DFT results

When initially bare tetragonal SrTiO3(001), SrO-ended, after adsorbing 2.5 HF per nm² (1.21 nm² cell) is calculated with r2SCAN+rVV10 (remark: from a provisional projection), the mean ICOHP of the intact back bonds to Sr, Ti before the modification (surface O bonded to 1 H of the added atoms) is -2.01 eV and the mean ICOHP of the intact back bonds to Sr, Ti after the modification (surface O bonded to 1 H of the added atoms) is -1.24 eV.
When an extra F atom at the dangling bond of a C atom bound to three Si atoms near the interface in model 2 of SiO₂ on the (0001) and (000-1) faces of 4H-SiC (0.9 Å from the SiO₂/4H-SiC(000-1) C-face interface (interface 2), on the 4H-SiC side) is calculated with HSE06 hybrid DFT (remark: one site in one model; the site was built around H, so may be tight; a lower structure may be missing; not checked against measurements), the binding energy (positive if bound) relative to interstitial F 7.2 Å into the 4H-SiC, Fermi level at the VBM of 4H-SiC is 3.59 eV, the binding energy (bound if positive) versus interstitial F at a depth of 7.2 Å in 4H-SiC, Fermi energy at mid-gap of 4H-SiC is 3.88 eV and the F trapping energy relative to the F interstitial 7.2 Å into 4H-SiC (positive = bound), EF = EC of 4H-SiC is 0.88 eV.
We ran r2SCAN meta-GGA on an O atom (bonded to 2 In, 1 Ga and 1 Zn; 3.38 Å from the defect) at an O vacancy (charge +2; the missing O was bonded to 1 In and 3 Zn; nearest metals Zn at 2.0 Å, Zn at 2.5 Å, In at 2.5 Å, Zn at 2.9 Å and Zn at 3.2 Å) in a-InGaZnO₄ (low density, 4.75 g/cc) (remark: such values missed their lab check; a learned potential made the glass) and found that its ¹⁷O quadrupolar coupling constant C_Q is 3.42 MHz and its asymmetry ηQ of the quadrupole coupling tensor is 0.24.
We ran r2SCAN ΔSCF on r2SCAN+rVV10 geometries on a surface Ti atom (bonded to 3 O and 3 N, and to C of the adsorbate; 0.9 Å below the adsorbate-free surface's top heavy atom) beside intact adsorbed CF2 on TiN(111), with a full layer of O in the places of the next N, and H on one O in three (coverage 1.08 per nm²) (remark: its lab check passed, but had no case like this; an idealized termination; its calibration, in a metal, may not carry over; at best metastable, as a reacted form is lower) and found that its EB(Ti 2p3/2) (EF = 0, calibrated to one experimental line) is 454.96 eV.
We ran r2SCAN+rVV10 on tungsten disulfide (P6₃/mmc) (2H, tensile loading ∥ [2-1-10], uniaxial stress state) (remark: not checked against measurements; the structure may change to another form before the highest stress) and found that its ε_eng at peak tensile stress is 22.5 %.
When the combined attack of H₃PO₄ and H₃O⁺ on a Si(OH)₂F-OSi(OH)₃ cluster representing SiO₂ with Si–O bond rupture in aqueous medium (3 additional explicit water molecules, 1 M preassociated etchant, associative pathway) is calculated with ωB97M-V/C-PCM//B3LYP-D4 (remark: this method missed its lab check; the change with temperature is unreliable), the log10 of the Eyring rate constant per bond (s⁻¹) at 80 °C and 1 M preassociated etchant is -0.2 and the log10 of the Eyring rate constant per bond (s⁻¹) at 160 °C and 1 M preassociated etchant is -0.1.
When the aqueous oxidation of the Si-H bond of SiH₂(NH₂)-H (a cluster model of H-rich nitride or polysilazane) by H₂O₂ (microsolvated by 3 additional H2O, c(etchant) = 1 mol/L, oxidation in multiple steps) is calculated with LC-ωPBE-D3(BJ)/SMD//B3LYP-D4 (remark: this method missed its lab check; the change with temperature is unreliable; probably overstates the barrier, as another protonated group would leave first), the log₁₀(k_TST/s⁻¹) per bond (80 °C, [etchant] = 1 M) is -4.4.
We ran r2SCAN+rVV10 on AlEt3 adsorbed on GaN(0001), with NH2 on three in four of the top Ga atoms and NH3 on the rest (coverage 0.95 per nm², intact) (remark: the slab has an unscreened polarization field) and found that its shortest bond from adsorbate Al to surface N is 2.10 Å and its largest Al-C bond length change upon adsorption is 0.038 Å.
When the Si_C–Oᵢ complex in 4H-silicon carbide (P6₃mc) (4H polytype, charge -2, on the C site with 4 Si at 1.88 to 1.90 Å, atom: O with 4 Si at 1.74 to 2.21 Å, part of the defect) is calculated with r2SCAN ΔSCF (remark: such values missed their lab check), the O 1s core-level binding energy shift relative to substitutional O on the C site in charge state +2 is -5.50 eV, the initial-state contribution to the O 1s core-level shift relative to substitutional O on the C site in charge state +2 is -6.02 eV and the final-state contribution to the O 1s core-level shift relative to O on the C site in charge state +2 is 0.52 eV.
We ran PBEsol ΔSCF on HSE06+D3(BJ) geometries on a Hf atom (bonded to 5 O at 1.94 to 2.56 Å and 1 S at 2.93 Å; 2.0 Å from the defect's centre; 1.4 Å into the amorphous HfO2 from the interface) at an O dangling bond (backed by two Hf) (charge -1; 1.2 Å into the amorphous HfO2 from the interface) in a stack of monolayer WS₂ capped with amorphous HfO₂ (remark: atoms' shifts narrowly missed their lab check; one small model of the interface; the frozen core made Hf's shifts 21% too large in test molecules) and found that its ΔBE(Hf 4f) vs. the interior mean of defect-free amorphous HfO₂ is -0.78 eV, its ΔE_init(Hf 4f) relative to the mean binding energy inside defect-free a-HfO₂ is -0.77 eV and its final-state relaxation component of the hafnium 4f photoemission shift from the average line inside the amorphous HfO₂ before the defect is introduced is -0.01 eV.
We ran RPBE on r2SCAN geometries on the recoil ejection of O from the surface of p(2×1)-O/W(110) with O at 0.5 ML in 3-fold hollow sites (50° off-normal (outward) kick at a random open azimuth on the outermost O atom, 3-fold O-W bonded to the surface, 1.13 nm² surface cell at 0 K) (remark: the same calculation in r2SCAN missed its lab check on differences between elements' cohesive energies) and found that its ΔE for removal of neutral O to infinity (all atoms frozen) is 6.83 eV.
We ran r2SCAN+rVV10 with HSE06 band edges on a Ptᵢ center in cristobalite-like germanium diselenide (I-42d) (remark: a lower state may be missing; spin-orbit coupling matters here, and is left out; less sure for a partly filled d or f shell) and found that its E(+2/+1) - E_VBM is 0.36 eV, its E_CBM - E(+2/+1) is 2.02 eV, its E(+1/0) - E_VBM is 0.62 eV, its E_CBM - E(+1/0) is 1.75 eV, its E(0/-2) - E_VBM is 1.77 eV and its E_CBM - E(0/-2) is 0.60 eV.
When the gas-phase conversion of Al(OH)₂F to Al(OH)₃ via protonolysis by H₂O with release of HF is calculated with ωB97X-D3(BJ), the reaction entropy change ΔS at 298 K and a pressure of 1 bar is -17.4 J/(mol K) and the vibrational zero-point term in ΔrH is -2.0 kJ mol⁻¹.
When the etch step *TaF2 + *F → TaF3(g) (the Ta is an adatom, and takes F from the terrace) on Ta(110) bearing 3.3 terrace F per nm² (in-plane supercell area: 1.23 nm2) is calculated with r2SCAN+rVV10 (remark: not checked against measurements; a structure isn't fully relaxed), the overall barrier height with desorption, max(Ej − Ei) for state j after state i is 4.78 eV.
When an O atom (bonded to 2 Ga and 1 Zn at 1.84 to 1.97 Å) in amorphous InGaZnO_x (In/Ga/Zn molar ratio 2/1/3) (defect-free quenched configuration #5) is calculated with LAK on r2SCAN geometries (remark: such values missed their lab check; a learned potential made the glass), the ¹⁷O quadrupolar coupling constant C_Q is 2.85 MHz.
We ran r2SCAN ΔSCF on r2SCAN+rVV10 geometries on a surface O atom (bonded to H and Hf, and to Al of the adsorbate; accepting an H bond from O; 2.0 Å below the adsorbate-free surface's top heavy atom) beside the adsorbed product of the step O-H* + AlMe2(OiPr) → O-AlMe(OiPr)* + CH4 on a-HfO₂ functionalized with OH at 6.7 groups/nm² (adsorbed at a surface density of 0.84 × 10¹⁴ per cm²) (remark: its lab check passed, but had no case like this; one small patch, and a learned potential made the glass; the product may have lower forms) and found that its binding energy Eb of the oxygen 1s level with respect to the vacuum level of the surface without adsorbates (calibrated to one measured line) is 536.68 eV, its O 1s binding energy shift relative to the substrate peak is 2.33 eV, its initial-state contribution to the O 1s core-level shift relative to the substrate peak is 1.08 eV and its final-state (screening) contribution to the O 1s binding energy shift from the substrate line is 1.25 eV.
When an added Cl atom (bonded to 1 Zn at 2.38 Å, 1 Ga at 2.39 Å and 1 In at 2.49 Å; 3.3 Å into the amorphous InGaZnO4 from the interface) at an O vacancy with added Cl (charge +1; 3.3 Å into the amorphous InGaZnO4 from the interface) in a stack of all-amorphous SiO₂-on-InGaZnO₄ stack is calculated with PBEsol ΔSCF on HSE06 geometries (remark: atoms' shifts narrowly missed their lab check; one small model of the interface; includes a wider rearrangement of the stack), the XPS binding energy of Cl 2p3/2 from the valence-band edge of amorphous InGaZnO₄, with single-line calibration to experiment is 198.04 eV.
When the Al_Zr–C_O complex in monoclinic zirconia (P2₁/c) (+3 charge state, on the oxygen site with 3 zirconium neighbors between 2.05 and 2.16 Å) is calculated with r2SCAN meta-GGA (remark: such values missed their lab check), the initial-state ΔEB(O 1s), defective minus perfect crystal, for a single atom 3.6 Å from the defect centre (lower signed value of 2 site types there) is 0.59 eV, the O 1s BE(defective) − BE(pristine), initial state only, single atom, higher-valued of 2 kinds of site at 3.6 Å from the defect centre is 1.08 eV, the initial-state chemical shift of the oxygen 1s binding energy for one atom 3.9 Å from the centre of the defect, referenced to the perfect lattice is 0.52 eV and the initial-state chemical shift of the oxygen 1s binding energy for one atom 5.6 Å from the centre of the defect, referenced to the perfect lattice is 0.80 eV.
When an ordered monolayer of the amine C4H11N (R-NH2 → RNH2*, R = butyl) on bare Ag(111) (3.97 molecules per nm², 2 per cell) is calculated with rev-vdW-DF2 (remark: not checked against measurements), the substrate work function before coating is 4.80 eV.
We ran RPBE on rescaled rev-vdW-DF2 geometries on Rh substituting for one Al atom in the outermost atomic layer of Al-terminated Al₃Ti(110) (remark: the same calculation in rev-vdW-DF2 missed its lab check on pure metals) and found that its E_f(Rh_Al) with respect to solid Rh and Al is -0.30 eV and its E_seg (vs. equivalent site 5.4 Å deep, negative when this site is preferred) is 0.03 eV.
When the short-circuited Cr/PbZr₀.₅Ti₀.₅O₃/Cr heterostructure (tetragonal P4mm film, all layers (001)-oriented) (17 cation planes thick, ending in (Zr,Ti)O2, ordered alloy, bcc Cr strained to fit the film, abrupt single-domain model) is calculated with r2SCAN+rVV10 (remark: this method missed its lab check; carriers spilled into the film in r2SCAN+rVV10, so barriers and fields reflect a pinned band edge, not the interface; includes any change in the interface's bonding), the change in the interfacial barrier EC − EF on ferroelectric switching (P away from minus toward the electrode) is 0.72 eV and the screening length λ_eff is 0.040 Å.
We ran r2SCAN meta-GGA on platinum dialuminide (Fm-3m) (fluorite lattice, [100] tensile loading under constant 8 GPa hydrostatic confinement, all other strains free to relax, stress and strain as increments from the hydrostatic preload) (remark: past the first instability in r2SCAN) and found that its ε_trans along [010] at ε_axial = +40% is -11.8 %, its ε_trans along [010] at ε_axial = +42.5% is -12.2 %, its ε_trans along [010] at ε_axial = +45% is -12.6 %, its ε_trans along [010] at ε_axial = +47.5% is -12.9 %, its ε_trans along [010] at ε_axial = +50% is -13.3 % and its ε_trans along [010] at ε_axial = +52.5% is -13.6 %.
We ran HSE06 ΔSCF on r2SCAN geometries on an O atom (neighbours Zn at 1.94 Å (which has 4 O), Zn at 1.95 Å (4 O), Zn at 1.96 Å (4 O), Zn at 1.97 Å (4 O); 2.59 Å from the defect) at an O vacancy holding one H (charge +1; as H on metal; the missing O was bonded to 2 In and 2 Zn; nearest metals Zn at 2.2 Å, Zn at 2.3 Å, In at 2.3 Å, In at 2.6 Å and In at 3.0 Å) in amorphous indium-zinc oxide (2:1 In:Zn) (remark: not checked against measurements; a learned potential made the glass; without the cell's charged background, about 0.2 eV higher per unit of positive charge) and found that its O 1s XPS binding energy shift vs. the mean over O atoms in the defect-free film is 0.52 eV.
When the reaction Ge-O + CH3OH → Ge-OCH3 + H-O of one molecule with one Ge-O bond in glassy GeO₂ (for one representative 1.76 Å Ge–O bond, attacked Ge coordinated by 4 O, leaving O by 2 Ge, Ge–O–Ge angle 126°) is calculated with r2SCAN on r2SCAN+rVV10 geometries (remark: the same calculation in r2SCAN+rVV10 missed its lab check on reaction energies; a learned potential made the glass; the attacked bond doesn't fully break), the reaction energy relative to the gas-phase molecule and the pristine glass (negative = exothermic) is 0.65 eV.
When an In atom (bonded to 5 O and 1 H; to 5 O without the defect; 2.30 Å from the defect) at an O vacancy holding one H (charge -1; as H on metal; the missing O was bonded to 1 In, 1 Ga and 1 Zn; nearest metals Ga at 1.5 Å, In at 1.9 Å, Zn at 2.4 Å, Ga at 3.4 Å and Ga at 3.6 Å) in amorphous InGaZnO_x (In/Ga/Zn molar ratio 2/1/1) is calculated with HSE06 on r2SCAN geometries (remark: such values missed their lab check, which had only other elements; a learned potential made the glass; it may ionize in a larger cell; metals trap two of the electrons, and in HSE06 such forms are almost never as stable as charge +1), the ¹¹⁵In quadrupolar coupling constant C_Q is -330 MHz.
We ran ωB97X-D3(BJ) on the reactant complex of the gas-phase ligand exchange ReF6 + AlH(CH3)2 → ReHF5 + Al(CH3)2F (doublet) and found that its relative entropy at 298 K and 1 bar (vs. separated reactants) is -147.3 J/(mol K), its overall charge on the first reactant's atoms by Hirshfeld (stockholder) partitioning is 0.22 e and its net spin population on the first reactant fragment is 1.00.
We ran RPBE//rev-vdW-DF2 on adsorbed SiH₃CH₃ splitting into adsorbed CH₃ and adsorbed SiH₃ on the Si-terminated (111) facet of CoSi₂, precovered with 3.6 CO nm⁻² (periodic surface cell of 1.12 square nanometres) and found that its activation barrier for the back reaction starting from separately adsorbed products is 2.22 eV, its transition-state energy referenced to the vapour-phase reactant is 2.29 eV and its change in transition-state energy from the clean surface, with both energies relative to the gas is 0.19 eV.
When an O atom (bonded to 4 Zn; 3.47 Å from the defect) at interstitial H (charge -1; as H on metal; nearest metals Zn at 1.7 Å, Zn at 1.7 Å, Ga at 2.9 Å, Zn at 3.2 Å and Zn at 3.2 Å) in amorphous Ga-Zn oxide (Ga:Zn = 1:5) is calculated with HSE06 on r2SCAN geometries (remark: such values missed their lab check; a learned potential made the glass; usually not the lowest form at this charge), the ¹⁷O quadrupolar coupling constant C_Q is -1.83 MHz.
We ran PBEsol + Kubo-Greenwood on random substitution of molybdenum by palladium in molybdenum (Im-3m) (N_defects/N_sites = 3.0/100, static ions, directional average) and found that its electrical resistivity in the T → 0 limit is 20.8 micro-ohm cm and its residual resistivity per unit defect concentration is 6.9 μΩ cm per % of sites.
We ran ωB97M-V/SMD//B3LYP-D4 on Si–Ge oxidation by HO₂⁻(aq) in SiGe modeled as the Si(GeH₃)(SiH₃)(OH)-GeH₃ cluster (microsolvated by 3 additional H2O, c(etchant) = 1 mol/L, oxidation in multiple steps) (remark: this method missed its lab check; ωB97M-V's barriers for Ge and SiGe are far above those from measured etch rates) and found that its Gibbs free energy of activation ΔG‡ at 25 °C for the greatest climb from the reactants or any previously reached minimum is 32.1 kJ mol⁻¹, its log₁₀(k_TST/s⁻¹) per bond (25 °C, [etchant] = 1 M) is 7.2 and its Eyring log(k2/M⁻¹ s⁻¹) per bond at 25 °C and infinite dilution is 9.6.
We ran r2SCAN+rVV10 on rescaled r2SCAN geometries on interstitial O in RuTi (Pm-3m) (under 1 bar each of H2O and H2, if no compound forms) (remark: not checked against measurements) and found that its log10 of the equilibrium concentration of dissolved O in atoms per host atom at 100 °C is -10.7, its log10 of the equilibrium concentration of dissolved O in atoms per host atom at 400 °C is -6.7 and its log10 of the equilibrium concentration of dissolved O in atoms per host atom at 800 °C is -4.7.
We ran r2SCAN + T-matrix and Boltzmann transport on Bi incorporated on the Al sublattice in sapphire (Al2O3) (defects of charge +2, no scattering by free electrons or holes, mean over crystal directions) (remark: this method missed its lab check on dopants that give free carriers; the defect's scattering is probably a little low; may not be converged in the phonon mesh) and found that its concentration of defects at which the phonon thermal conductivity at room temperature falls by 10% is 1.1e+19 per cm³ and its concentration of defects at which the phonon thermal conductivity at room temperature falls by 50% is 2e+20 per cm³.